First-principles data

## C6H4O4S2 (P1)
r2SCAN+D4 results
ΔE vs. competing phases: 189 meV per atom

## Co2 F1 O4 P1 (#141)
r2SCAN+rVV10 results
ΔE vs. competing phases: 8 meV per atom

## Co1 Fe3 O6 (#8)
r2SCAN+U results
ΔE vs. competing phases: 62 meV per atom

## H5 Ta4 V8 (#187)
r2SCAN results
ΔE vs. competing phases: 52 meV per atom
cohesion energy: 4.90 eV per atom
DOS at the Fermi level: 0.46 per eV per atom

## Co1 Ru1 Sb4 (#12)
r2SCAN results
ΔE vs. competing phases: 30 meV per atom
DOS at the Fermi level: 0.068 per eV per atom

## Zr3Co5Al3 (P3m1)
PBE results
ΔE vs. competing phases: 21 meV per atom

## K1 Te2 Zr1 (#160)
r2SCAN+rVV10 results
ΔE vs. competing phases: 0 meV per atom

## MnFeO2(OH)2 (Fdd2)
r2SCAN results
ΔE vs. competing phases: 30 meV per atom

## H3 In1 O3 (#9)
r2SCAN+rVV10 results
ΔE vs. competing phases: 16 meV per atom

## Co1 Ga1 Mg1 (#62)
r2SCAN results
ΔE vs. competing phases: 134 meV per atom
DOS at the Fermi level: 0.52 per eV per atom

## PtGeI4Br2 (P1)
rev-vdW-DF2 results
ΔE vs. competing phases: 44 meV per atom

## Cl6 K3 N1 (#12)
r2SCAN results
ΔE vs. competing phases: 9 meV per atom

## Ag2 Cs2 Sn1 Te4 (#72)
r2SCAN+rVV10 results
ΔE vs. competing phases: -7 meV per atom

## B3 Fe1 O6 (#176)
r2SCAN+U results
ΔE vs. competing phases: 60 meV per atom

## Pb2CoVO5 (Pnma)
r2SCAN+U results
ΔE vs. competing phases: 98 meV per atom

## MgVIr2 (Fm-3m)
PBE results
ΔE vs. competing phases: 69 meV per atom